Calculated properties

[ωB97X-D3(BJ)] gaseous Mn(CF3)(CO)5, name: pentacarbonyl(trifluoromethyl)manganese: net Hirshfeld charge on the Mn atom = -0.06 e, Hirshfeld partial charge of the trifluoromethyl (CF₃) ligand = -0.26 e, lowest carbonyl ligand Hirshfeld charge q(CO) = 0.02 e, maximum Hirshfeld partial charge among the CO ligands = 0.07 e